## monoclinic SrHfGe2O7 (space group C2, No. 5)
r2SCAN results
wavenumber of the most intense infrared band: 727 1/cm
band strength A of the most intense IR absorption: 1639 km/mol
total infrared absorption intensity: 8671 km/mol
highest polar LO phonon frequency: 884 1/cm

## Mg2Te3O8 (space group C2/c)
r2SCAN results
wavenumber of the most intense infrared band: 711 1/cm
band strength A of the most intense IR absorption: 1252 km/mol
total infrared absorption intensity: 9544 km/mol
highest polar LO phonon frequency: 795 1/cm

## FeSn2F6 (space group P-1)
r2SCAN+U+rVV10 and HSE06 results
wavenumber of the most intense infrared band: 84 1/cm
band strength A of the most intense IR absorption: 583 km/mol
total infrared absorption intensity: 2861 km/mol
highest polar LO phonon frequency: 464 1/cm

## orthorhombic SrBiO2Br (space group Cmcm, No. 63)
r2SCAN results
wavenumber of the most intense infrared band: 310 1/cm
band strength A of the most intense IR absorption: 1348 km/mol
total infrared absorption intensity: 2804 km/mol
highest polar LO phonon frequency: 583 1/cm

## CuMgZnF6 (space group P42nm)
r2SCAN and HSE06 results
wavenumber of the most intense infrared band: 426 1/cm
band strength A of the most intense IR absorption: 449 km/mol
total infrared absorption intensity: 2207 km/mol
highest polar LO phonon frequency: 587 1/cm

## orthorhombic barium yttrium sulfide (BaY2S4) (space group Pnma, No. 62)
r2SCAN+rVV10 and r2SCAN results
wavenumber of the most intense infrared band: 203 1/cm
band strength A of the most intense IR absorption: 1202 km/mol
total infrared absorption intensity: 3572 km/mol
highest polar LO phonon frequency: 349 1/cm

## guanajuatite (Bi2Se3)
r2SCAN+rVV10 and r2SCAN results
wavenumber of the most intense infrared band: 76 1/cm
band strength A of the most intense IR absorption: 859 km/mol
total infrared absorption intensity: 2335 km/mol
highest polar LO phonon frequency: 193 1/cm

## cubic RbMnF3
r2SCAN+U and HSE06 results
wavenumber of the most intense infrared band: 380 1/cm
band strength A of the most intense IR absorption: 531 km/mol
total infrared absorption intensity: 1086 km/mol
highest polar LO phonon frequency: 466 1/cm

## β-LaSc3(BO3)4 (space group R32, No. 155)
r2SCAN results
wavenumber of the most intense infrared band: 1216 1/cm
band strength A of the most intense IR absorption: 7763 km/mol
total infrared absorption intensity: 22250 km/mol
highest polar LO phonon frequency: 1415 1/cm

## trigonal thallium aluminum molybdenum oxide (TlAlMo2O8) (space group P-3m1, No. 164)
r2SCAN results
wavenumber of the most intense infrared band: 870 1/cm
band strength A of the most intense IR absorption: 4622 km/mol
total infrared absorption intensity: 9591 km/mol
highest polar LO phonon frequency: 1004 1/cm

## monoclinic AsSeS (space group P21, No. 4)
r2SCAN+rVV10 and r2SCAN results
wavenumber of the most intense infrared band: 304 1/cm
band strength A of the most intense IR absorption: 118 km/mol
total infrared absorption intensity: 370 km/mol
highest polar LO phonon frequency: 370 1/cm

## tetragonal Cs2Th(AsO4)2 (space group I41/amd, No. 141)
r2SCAN results
wavenumber of the most intense infrared band: 780 1/cm
band strength A of the most intense IR absorption: 3655 km/mol
total infrared absorption intensity: 8239 km/mol
highest polar LO phonon frequency: 880 1/cm

## BiNi2ScO6 (space group R3)
r2SCAN+U and HSE06 results
wavenumber of the most intense infrared band: 392 1/cm
band strength A of the most intense IR absorption: 1437 km/mol
total infrared absorption intensity: 7353 km/mol
highest polar LO phonon frequency: 650 1/cm

## orthorhombic Mn2SiO4 (space group Pnma, No. 62)
r2SCAN+U and HSE06 results
wavenumber of the most intense infrared band: 861 1/cm
band strength A of the most intense IR absorption: 747 km/mol
total infrared absorption intensity: 4367 km/mol
highest polar LO phonon frequency: 1027 1/cm

## SnSbO4 (space group Cmmm)
r2SCAN results
wavenumber of the most intense infrared band: 246 1/cm
band strength A of the most intense IR absorption: 913 km/mol
total infrared absorption intensity: 6039 km/mol
highest polar LO phonon frequency: 710 1/cm

## Mg2MnO4 (space group Cmmm)
r2SCAN+U and HSE06 results
wavenumber of the most intense infrared band: 412 1/cm
band strength A of the most intense IR absorption: 2320 km/mol
total infrared absorption intensity: 4771 km/mol
highest polar LO phonon frequency: 737 1/cm

## ilmenite NiTiO3 (space group R-3, No. 148)
PBEsol+U results
wavenumber of the most intense infrared band: 535 1/cm
band strength A of the most intense IR absorption: 1937 km/mol
total infrared absorption intensity: 5939 km/mol
highest polar LO phonon frequency: 760 1/cm

## triclinic MgSe2O7 (space group P-1, No. 2)
r2SCAN results
wavenumber of the most intense infrared band: 658 1/cm
band strength A of the most intense IR absorption: 591 km/mol
total infrared absorption intensity: 4255 km/mol
highest polar LO phonon frequency: 1024 1/cm

## orthorhombic AgB3O5 (space group Pna21, No. 33)
r2SCAN results
wavenumber of the most intense infrared band: 992 1/cm
band strength A of the most intense IR absorption: 1467 km/mol
total infrared absorption intensity: 8483 km/mol
highest polar LO phonon frequency: 1485 1/cm

## defect chalcopyrite HgIn2Te4 (space group I-4)
r2SCAN+rVV10 and r2SCAN results
wavenumber of the most intense infrared band: 160 1/cm
band strength A of the most intense IR absorption: 320 km/mol
total infrared absorption intensity: 953 km/mol
highest polar LO phonon frequency: 184 1/cm

## orthorhombic Al5As2PSe3 (space group Pmm2, No. 25)
r2SCAN results
wavenumber of the most intense infrared band: 354 1/cm
band strength A of the most intense IR absorption: 655 km/mol
total infrared absorption intensity: 4214 km/mol
highest polar LO phonon frequency: 457 1/cm

## cubic Zn4B6O13 (space group I-43m, No. 217)
r2SCAN results
wavenumber of the most intense infrared band: 906 1/cm
band strength A of the most intense IR absorption: 12356 km/mol
total infrared absorption intensity: 19635 km/mol
highest polar LO phonon frequency: 1180 1/cm

## SrBiSbO6 (space group P-31c)
r2SCAN results
wavenumber of the most intense infrared band: 482 1/cm
band strength A of the most intense IR absorption: 2595 km/mol
total infrared absorption intensity: 5308 km/mol
highest polar LO phonon frequency: 649 1/cm

## NiGa2GeO6 (space group C2/c)
r2SCAN+U and HSE06 results
wavenumber of the most intense infrared band: 413 1/cm
band strength A of the most intense IR absorption: 1081 km/mol
total infrared absorption intensity: 6289 km/mol
highest polar LO phonon frequency: 837 1/cm

## monoclinic calcium vanadium oxide (Ca2V2O7) (space group C2/m, No. 12)
r2SCAN results
wavenumber of the most intense infrared band: 745 1/cm
band strength A of the most intense IR absorption: 3152 km/mol
total infrared absorption intensity: 10830 km/mol
highest polar LO phonon frequency: 993 1/cm

## SrAl2As2O7 (space group R32)
r2SCAN results
wavenumber of the most intense infrared band: 709 1/cm
band strength A of the most intense IR absorption: 2970 km/mol
total infrared absorption intensity: 7127 km/mol
highest polar LO phonon frequency: 1087 1/cm

## rhombohedral CaMn(BO3)2 (space group R-3, No. 148)
r2SCAN+U and HSE06 results
wavenumber of the most intense infrared band: 1202 1/cm
band strength A of the most intense IR absorption: 7483 km/mol
total infrared absorption intensity: 11466 km/mol
highest polar LO phonon frequency: 1384 1/cm

## triclinic BaAg2SiTeSe3 (space group P1, No. 1)
r2SCAN+rVV10 and r2SCAN results
wavenumber of the most intense infrared band: 402 1/cm
band strength A of the most intense IR absorption: 379 km/mol
total infrared absorption intensity: 1508 km/mol
highest polar LO phonon frequency: 426 1/cm

## rhombohedral cesium potassium aluminum fluoride (Cs2KAl3F12) (space group R-3m, No. 166)
r2SCAN results
wavenumber of the most intense infrared band: 539 1/cm
band strength A of the most intense IR absorption: 1484 km/mol
total infrared absorption intensity: 5112 km/mol
highest polar LO phonon frequency: 788 1/cm

## SrMg5P4 (space group P-3m1)
r2SCAN results
wavenumber of the most intense infrared band: 317 1/cm
band strength A of the most intense IR absorption: 2069 km/mol
total infrared absorption intensity: 5922 km/mol
highest polar LO phonon frequency: 400 1/cm

## monoclinic silver copper fluoride (Ag2CuF6) (space group P21/c, No. 14)
PBEsol+U results
wavenumber of the most intense infrared band: 452 1/cm
band strength A of the most intense IR absorption: 538 km/mol
total infrared absorption intensity: 2095 km/mol
highest polar LO phonon frequency: 529 1/cm

## tetragonal chromium tantalum niobium oxide (CrTaNbO6) (space group P42nm, No. 102)
PBEsol+U results
wavenumber of the most intense infrared band: 472 1/cm
band strength A of the most intense IR absorption: 2544 km/mol
total infrared absorption intensity: 12923 km/mol
highest polar LO phonon frequency: 775 1/cm